Calculations on Tm2S3 (P6322) with r²SCAN yield a density of 5.99 g/cm3. When Tm2S3 (new type) is measured, the density is 6.06 g/cm³ (phase obtained by shock compression).

With r2SCAN+rVV10, we obtain for Au3Cs4NH2 (#38) a volume per atom of 28.3 Å^3/atom.

With r²SCAN, we obtain for Sr2Ta3O9 (P4/mbm) a total magnetic moment per atom of 0.00 μ_B/atom.

With PBE, we obtain for AlCaSiH (#156) a volume per atom of 17.5 Å^3/atom.

Calculations on Y(OH)F2·H2O (#62) (orbitals: F H O Y) with r2SCAN+rVV10 yield a calculated ΔE (lowest direct gap − fundamental gap, free-standing 1L) of 0.00 eV, a single-layer E_vac − E_VBM (E_vac − EF for a metal) of 7.40 eV, a vacuum level difference across the freestanding monolayer of 0.00 eV, a calculated Eg(monolayer) − Eg(bulk) of -1.31 eV and a net magnetic moment per unit area of a freestanding monolayer of 0 μB per nm².

With RPBE, we obtain for Os3ThB2 (#191) (compare: mixture) an Eg (RPBE) of 0.00 eV. Experiment gives Os3ThB2 (orthorhombic) a band gap of 0 eV (a metal, no gap).

With r²SCAN, we obtain for YInN2 (Pna21) a density of 5.76 g/cm3, an energy relative to the most stable decomposition products of 121 meV atom⁻¹ and an E_coh of 4.93 eV/atom.

Calculations on Ni2CoFe (#123) with r²SCAN yield a volume per atom of 10.9 Å^3/atom.

With r²SCAN, we obtain for GaLaGe2 (#164) a volume per atom of 23.2 Å^3/atom.

With PBE, we obtain for PbPt2Lu2 (#127) a density of 14.35 g/cm3, an energy relative to the most stable decomposition products of 18 meV atom⁻¹, an E_coh of 5.47 eV/atom and a density of states at the Fermi level of 0.45 per eV per atom.

With PBE, we obtain for MgLi3 (#225) a formation energy per atom of -0.03 eV/atom.

Calculations on MoTaMn2O6 (#146) with HSE06 yield a calculated lowest direct bandgap of 2.97 eV and a density of 6.95 g/cm3.